Calculated properties

1. hafnium platinum selenide (HfPt₃Se₈) in P3̄m1, neutral point defect V_Se (site 4 of 4), 36-site supercell, all Δμ = 0 relative to the elemental phases: HSE06+D3(BJ) (remark: doubtful: it includes the strain energy of another functional's geometry) defect formation energy 2.53 eV
2. indium gallium aluminum antimonide (In₂Ga₄AlSb₇) in Imm2, neutral point defect Sb_In, 28-site supercell, all Δμ = 0 relative to the elemental phases: r²SCAN defect formation energy 1.76 eV
3. cadmium mercury zinc telluride (Cd₂Hg₃Zn₂Te₇) in Cm, neutral point defect V_Te (site 3 of 7), 42-site supercell, all Δμ = 0 relative to the elemental phases: r2SCAN+D3(BJ)+SOC (remark: doubtful: it includes the strain energy of another functional's geometry) defect formation energy 2.11 eV
4. ordered In₀.₂₅Al₀.₇₅As₀.₂₅Sb₀.₇₅ in Pm, neutral point defect As_Sb (next to 4 Al), 32-site supercell, all Δμ = 0 relative to the elemental phases: HSE (remark: doubtful: it includes the strain energy of another functional's geometry) defect formation energy -0.34 eV
5. indium yttrium aluminum nitride (InYAl₂N₄) in P3m1, neutral point defect V_Y, 32-atom supercell, +3% in-plane biaxial strain, (0001)-oriented in the ordered crystal's frame, pure-element reservoirs: HSE (remark: doubtful: it includes the strain energy of another functional's geometry) defect formation energy 9.60 eV
6. B₅PAs₂Sb₂ in Imm2, neutral point defect V_Sb (site 1 of 2), 50-site supercell, all Δμ = 0 relative to the elemental phases: HSE (remark: doubtful: it includes the strain energy of another functional's geometry) defect formation energy 5.29 eV
7. intermetallic Mg₃Zn₈Sn in P3m1, neutral point defect Sn_Mg (next to 3 Mg, 1 Sn and 12 Zn), 36-site supercell, all Δμ = 0 relative to the elemental phases: GGA-PBEsol defect formation energy 0.67 eV
8. barium yttrium zirconium oxide (Ba₂YZrO₆) in C2/m, neutral point defect Zr_Ba, 30-site supercell, all Δμ = 0 relative to the elemental phases: GGA-PBEsol defect formation energy -4.42 eV
9. intermetallic La₂ScZn in P4mm, neutral point defect Hᵢ, 32-site supercell, all Δμ = 0 relative to the elemental phases: SOGGA (remark: doubtful: it includes the strain energy of another functional's geometry) defect formation energy -0.92 eV
10. Pt7Ag in Fm-3m, neutral Ag vacancy, 32-atom cell, Pt-rich: r2SCAN+SOC defect formation energy 0.43 eV
11. Nb3Mo9Al4 in P-4m2, neutral Mo-on-Al antisite (next to 10 Mo and 2 Nb), 32-atom cell, from the pure elements: vdW-DF2 (remark: doubtful: it includes the strain energy of another functional's geometry) defect formation energy 1.53 eV
12. Gd2Ir2O7 in Fd-3m, neutral Ir vacancy, 44-atom cell, from the pure elements: MACE-MPA-0 (machine-learned potential) defect formation energy 3.26 eV